Q: What does WC give for L12 Pt₃Mn (111) (d_slab = 6.8 Å) (remark: doubtful: it includes the strain energy of another functional's geometry)?
A: The surface energy is 2.0 J/m2.